Q: What does r²SCAN+rVV10 give for Cd5Na7(001) surface (No. 12)?
A: The surface energy is 0.46 J/m2.

Task: estimate the HSE06 result for Cd3MgS4 (No. 215).
Answer: calculated least direct gap 2.65 eV, calculated band gap with spin-orbit coupling 2.63 eV, density 4.11 g/cm³ and energy above competing phases 9 meV/atom

Task: estimate the r2SCAN result for Sc5Si3 (P63/mcm).
Answer: width of the hyperbolic range of photon energy 0.00 eV, chroma C* 5, lightness L* 77, redness a* -2, yellowness b* 5 and least plasma energy over polarisations 1.79 eV

Task: estimate the phonons at Γ and the response to a field (r²SCAN) result for ZnSb2O6 (P42/mnm).
Answer: static permittivity, as AMSET was given it 11.7 and polar phonon's effective energy 69 meV

Q: What does PBEsol give for Al9Nd2Rh3 (No. 63)?
A: The density is 5.91 g/cm³, the energy above competing phases is -82 meV/atom and the states at Fermi level is 0.39 per eV per atom.

Task: estimate the r2SCAN result for the (0001) surface of Sc6MoO12 (R-3).
Answer: ionization energy 6.98 eV

Task: estimate the r²SCAN, with independent particles result for Ag3Y (No. 139).
Answer: film's extinction coefficient k at 365 nm 1.79 and film's refractive index n at 365 nm 1.93

Q: What does r2SCAN give for HoGaO3 (Pnma)?
A: The shear modulus is 96 GPa and the Young's modulus is 250 GPa.

Task: estimate the r²SCANh result for CdCu2S3SeSi (No. 8).
Answer: volume 19.9 Å³/atom

Task: estimate the r²SCAN+U result for Mn3O6W (No. 148).
Answer: shear modulus 49 GPa and Young's modulus 133 GPa

Q: What does r2SCAN give for Hg3BeTe4 (P-43m)?
A: The electronic permittivity by r2SCAN is 11.57.

Task: estimate the r²SCAN+U result for Mn3O32P8Zn9 (No. 2) (remark: the magnetic order is undecided).
Answer: net moment 0.10 μB/atom

Q: What does G0W0@r²SCAN, with spin-orbit coupling where it matters, at 300 K give for Cd2P4SiSn (No. 82)?
A: The density-of-states mass of the electrons by G0W0 is 0.15 mₑ.

Q: What does the Boltzmann equation for a metal (on r²SCAN's electron-phonon coupling, with PBEsol's spin-orbit correction) give for ScHfN2 (R-3m)?
A: The mean free path of electrons at 300 K in r2SCAN, with any correction for spin-orbit coupling is 9.7 nm, the phonon-limited resistivity at 300 K is 11.17 μΩ cm, the resistivity at 300 K of a square wire 8 nm wide in r2SCAN, with any correction for spin-orbit coupling is 25.1 μΩ cm, the Drude lifetime of the electrons at 300 K in r2SCAN, with any correction for spin-orbit coupling is 9.6 fs, the ratio of the highest to the lowest resistivity by direction in r2SCAN, with any correction for spin-orbit coupling is 1.01 and the phonon-limited resistivity at 300 K along the best direction in r2SCAN, with any correction for spin-orbit coupling is 11.06 μΩ cm.

Q: What does HSE06 give for In2TeS4 (I4/m)?
A: The calculated band gap is 2.39 eV.

Task: estimate the r2SCAN result for C3STi4 (No. 194).
Answer: bulk modulus 219 GPa

Q: What does r2SCAN give for BiO2Rb (No. 15)?
A: The static permittivity is 11.9.

Task: estimate the r2SCAN result for O12P6V (No. 148).
Answer: density 2.54 g/cm³, energy above competing phases 375 meV/atom, cohesive energy 4.84 eV/atom and states at Fermi level 0.23 per eV per atom

Q: What does Boltzmann equation in r²SCAN+U give for CaCr2O9P2 (No. 62)?
A: The share of the lattice thermal conductivity that is tunnelling between modes at 300 K by the Boltzmann equation in r2SCAN+U is 21.88 % and the mean width of the phonons, as a share of their frequency, at 300 K by the Boltzmann equation in r2SCAN+U is 2.30 %.

Q: What does r²SCAN+U give for Mn2O4Ti (No. 62)?
A: The largest atomic moment is 4.20 μB, the magnetisation is 0.00 T and the lead of parallel spins over the best other order is -31 meV per magnetic atom.
When Mn2O4Ti (spinel, Fd-3m) is measured, the saturation moment per atom is 0.0643 μB. When Mn2O4Ti (α, P4122) is measured, the ordered moment is 4.9 μB (for Mn, Mn I site, neutron diffraction).

Task: estimate the r²SCAN+rVV10 result for NaAlTe2 (I-42d).
Answer: volume 33.0 Å³/atom

Task: estimate the r2SCAN result for Au2Ga2Hg (No. 194).
Answer: shear modulus 9 GPa and Young's modulus 26 GPa

Q: What does AMSET without the carriers' screening of phonons (r²SCAN's bands fitted to HSE06's, with spin-orbit coupling) give for AlCu2GaSe4 (No. 82)?
A: The mobility of electrons at 300 K by AMSET is 828 cm²/(V s), the peak power factor with electrons at 300 K by AMSET is 5.0 μW/(cm K²), the Seebeck coefficient with 10¹⁹ electrons per cm³ at 300 K by AMSET is -100 μV/K, the peak figure of merit with electrons at 300 K for an assumed lattice is 0.13, the mobility of electrons at 300 K by AMSET along the second-best axis is 799 cm²/(V s) and the rate at which polar phonons scatter electrons in the pure crystal at 300 K is 13.2 per ps.

Q: What does r²SCAN+rVV10 give for CoSb2Ti4 (No. 140)?
A: The ratio of the second-greatest to the greatest of the three principal plasma energies is 0.48, the share of sunlight that a flat surface absorbs is 46 %, the transmittance of daylight through a film 200 nm thick is 0.00 %, the plasmonic quality −ε1/ε2 at 555 nm is 0.00, the reflectance at 555 nm is 50 % and the contrast of the reflectance between polarisations at 555 nm is 6 points.